First-principles data

1. interstitial-site F at the 70° asymmetric boundary joining (10 -6 -4 1) and (8 -6 -2 -9) grain surfaces in Ru (hcp), ML-potential energy ranking 42 of 79 (1 = lowest energy), solute loading 0.99 atoms per nm²: r²SCAN + Landauer transport (remark: this method missed its lab check on pure metals' clean boundaries; it moved off that site as it relaxed) excess specific resistance relative to the clean boundary 0.156 fΩ m², specific resistance 0.915 fΩ m², mean electron reflection probability for incidence from the (10 -6 -4 1) grain 56.5 %, mean electron reflection probability for incidence from the (8 -6 -2 -9) grain 61.7 %, area-normalised Landauer conductance, G/A 0.6455 ×10¹⁵ S/m²
2. ZnInGaO4 [R3m], Bi on Zn's site: DD-RSH-CAM nearest-neighbour Bi–O distance, charge state +3 1.98 Å, bismuth displacement from the lattice site in the +3 charge state 0.06 Å, nearest-neighbour Bi–O distance, charge state +2 2.08 Å, bismuth displacement from the lattice site in the +2 charge state 0.01 Å, nearest-neighbour Bi–O distance, charge state +1 2.17 Å, bismuth displacement from the lattice site in the +1 charge state 0.03 Å
3. α-cristobalite SiO2(101) with a surface NH2 density of 4.9 nm⁻², band of the Si-N stretch of NH2 bonded to Hf and Si (mixed with the motion of the slab's own bonds; 2 modes per cell) at the reacting site after the step N-H* + HfCl4 → N-HfCl3* + HCl, 1.6 nm² supercell: GGA-PBEsol (remark: such values missed their lab check in r2SCAN+rVV10; one of several forms of this termination; the product may have lower forms) ω_harm (intensity-weighted mean) 814 cm^-1
4. zinc oxide (ZnO) [P63mc, #186], wurtzite-type, sheared along [1-100] on (0001) with the remaining stresses relaxed to zero: HSE06 on r²SCAN geometries (remark: the same calculation in r2SCAN missed its lab check) ideal shear strength τ_max (estimated at the strain where the r2SCAN stress peaks) 9.37 GPa
5. clean amorphous HfO2, reaction MoO2Cl2 → MoO2Cl* + Cl* at a full inhibitor layer of butanethiol (bound by BuSH → C4H9S* + H*; 0.8 per nm²), at a gas pressure of 10 Pa, in a 1.19 nm² simulation cell: transition-state theory on HSE06-D3(BJ)//r²SCAN+rVV10 (remark: not checked against measurements; an unconfirmed saddle; one patch of a glass that a learned potential made; with estimated vibrations) Arrhenius activation energy of the reaction from the adsorbed state at 400 °C 1.15 eV, log10 of the rate constant from the adsorbed state in s⁻¹ at 400 °C 4.6, log10(k_−1/s⁻¹) for the reverse step at 400 °C 3.8, log10 of the site-normalized forward reaction rate in s⁻¹ at 400 °C, treating the reaction as irreversible 4.0
6. Si adatom on Mo(111), Si at its most stable site, 1.9 atoms/nm²: rev-vdW-DF2 Δr_max (host atoms) 0.22 Å, energy cost of distorting the host lattice 0.31 eV
7. an interstitial N2 molecule in amorphous In-Ga-Zn oxide (In:Ga:Zn = 1:3:2), mean over sites beside voids, Fermi level at the conduction band minimum, against N2 gas: HISS (remark: a learned potential made the glass; not checked against measurements; without dispersion) formation energy of the defect in the 0 charge state 1.19 eV
8. Si(100)-(2×1), with one NH2 and one H on each dimer, and every NH2 on the same side of the row, Mo atom (in Cl2MoO; bonded to O and 2 Cl, and to 2 N of the surface) of reacted MoO2Cl2 (split into Cl2MoO (on N) and O (on Si)), coverage 0.85 per nm²: r²SCAN on r²SCAN+rVV10 geometries (remark: other products may be lower) ground-state Bader charge of Mo 1.93 e